First-principles data

DFT (r2SCAN) gives Co2 La4 Sn5 in C2/m a volume of 26.6 Å3/atom.
DFT (PBEsol) gives In1 Rh1 Sc4 in F-43m a net magnetic moment μ of 0.00 μB/atom.